Simulation summary

tungsten carbide [P6̄m2] (WC structure type, triaxial (hydrostatic) tensile loading) was studied in r²SCAN, where its length of the most stretched W–C bond at 0% mean linear strain equals 2.199 Å, its length of the most stretched W–C bond at 0.8% mean linear strain equals 2.216 Å, its length of the most stretched W–C bond at 2% mean linear strain equals 2.242 Å, its length of the most stretched W–C bond at 4% mean linear strain equals 2.285 Å, its length of the most stretched W–C bond at 6% mean linear strain equals 2.328 Å and its length of the most stretched W–C bond at 8% mean linear strain equals 2.371 Å.